tetragonal BeCdP₄SiSn (space group I-4) / CAM-B3LYP (remark: doubtful: it includes the strain energy of another functional's geometry) / energy of mixing ΔE_mix (reference states: BeCdSn₂P₄ and BeCdSi₂P₄, both in space group I-4) 32.78 meV per atom